triclinic MgVP2O7 (P-1) / r²SCAN+U / ΔEf: -2.7 eV/atom
tetragonal PrZnSbO (P4/nmm) / r2SCAN / hole effective mass in the ab plane: 0.25 m_e / hole effective mass along the c axis: 2.1 m_e
orthorhombic Pr3Pd6Sb5 (Pmmn) / r2SCAN / Sb 5p orbital occupancy per atom: 3.5 / normalized first moment of the occupied Sb 5p projected density of states about EF: -3.38 eV
monoclinic Cs2Y2NpS6 (C2/m), Mössbauer signal from 237Np nuclei / r²SCAN+rVV10 / δ(Np) relative to NpAl2: -4 mm/s
orthorhombic TiAuSi (Pnma) / r2SCAN / ε2 at 0.5 eV excluding the intraband (Drude) term: 58 / ε2 at 0.75 eV excluding the intraband (Drude) term: 23 / ε2 at 1 eV excluding the intraband (Drude) term: 25 / ε2 at 1.25 eV excluding the intraband (Drude) term: 20 / ε2 at 1.5 eV excluding the intraband (Drude) term: 25 / ε2 at 2 eV excluding the intraband (Drude) term: 20
CsMo2O3(PO4)2 (P21/c) / r²SCAN+U / antiferromagnetic transition temperature: 2.8 K / mean-field ordering temperature: 16 K / Weiss temperature: -17 K / width of the magnon spectrum: 6.9 meV / highest magnon speed: 3.5 km s⁻¹
orthorhombic MgInTiS4 (Imma) / HSE06 / calculated minimum vertical gap between the valence and conduction bands: 1.82 eV
tetragonal UOs2Si2 (I4/mmm) / r2SCAN / unscreened plasma energy of the conduction electrons: 2.99 eV / first (lowest) plasmon energy: 18.65 eV / solar-weighted absorptance of an optically thick sample: 49 % / visible light transmission (VLT) through a 10 nm film: 29 % / mean ε2 over 800–2500 nm (interband only, no Drude term): 29
monoclinic MnSO3·3H2O / r²SCAN+U+rVV10 / hole effective mass at 2 degrees from the crystallographic c direction: 7.0 m_e
monoclinic MgGaAs (C2) / r2SCAN / elastic tensor component C46: 5.0 GPa
tetragonal K2NiCl5 (I4mm) / r²SCAN+U+rVV10 / VBM offset between the two spin channels: 0.13 eV / spin splitting between the conduction band edges: 1.47 eV
monoclinic ordered FrI0.4Cl0.6 (C2/m) / r²SCAN+rVV10 / minimum Fr–Cl interatomic distance: 3.41 Å / minimum Fr–I interatomic distance: 3.97 Å
K3NaTh2O6 (C2/c) / r2SCAN / calculated direct band gap with SOC: 4.15 eV
orthorhombic Rb4Al2S5 (Pna2_1) / r²SCAN+rVV10 / convex hull distance ΔE_hull: 0.0 meV atom⁻¹ / atomization energy per atom: 3.89 eV/atom / volumetric mass density: 2.94 g/cm³
orthorhombic Ti2Co3Pt3 (Pmmm) / r2SCAN / magnitude of ms(Ti) with SOC: 0.51 Bohr magnetons / total spin magnetic moment with spin-orbit coupling: 2.74 μB per formula unit
orthorhombic ErNiGe2 (Cmcm) / r2SCAN / Vzz at the Ni nucleus: -1.22 ×10²¹ V/m² / ηQ(Ni): 0.07 / Ni quadrupolar coupling magnitude: 4.77 MHz / max. NQR freq. (Ni): 2.39 MHz